Computed values

- HfTe₂ (space group P6₃mc, no. 186), at 3 GPa: LDA+SOC density of states within about 0.2 eV of the Fermi level 0.333 states/eV per atom
- TaAuNi₂ (space group I4/mmm, no. 139), constrained to the TaRhNi₂ lattice: hybrid DFT (HSE06) density of states within about 0.2 eV of the Fermi level 0.398 states/eV per atom, spin polarisation near the Fermi level 56.47 %, largest spin moment on one atom 0.130 μB
- MgGa₃ (space group I4/mmm, no. 139): DFT (r2SCAN) density of states within about 0.2 eV of the Fermi level 0.332 states/eV per atom, mean Fermi velocity 13.32 10⁵ m/s, Drude plasma energy (mean over directions) 9.717 eV, Drude plasma energy (in the basal plane) 9.691 eV, Drude plasma energy (along c) 9.770 eV, resistivity times mean free path, ρλ (mean over directions) 7.524 10⁻¹⁶ Ω m²
- TiMo (space group I4/mmm, no. 139), constrained to the TiNb lattice: rev-vdW-DF2 density of states within about 0.2 eV of the Fermi level 1.508 states/eV per atom